DFT results

r²SCAN predicts that AlN in F-43m has an effective hole mass mh* along the direction of largest mass of 1.38 m0, a hole density-of-states effective mass of 8.53 m0, a VB1–VB2 splitting at the VBM of 0.00 eV and a closest approach in energy of the top valence band to the next lower band around the VBM of 0.00 eV.